Calculated properties

When ordered CsMg<sub>0.5</sub>Hg<sub>0.5</sub>Br<sub>3</sub>(210) [Fm-3m] is calculated with r2SCAN+rVV10, the surface energy σ is 0.21 J/m². When Li<sub>4</sub>ZnGa<sub>2</sub>(11-20) [R3m] is calculated with DFT (r2SCAN), the surface energy σ is 0.85 J/m².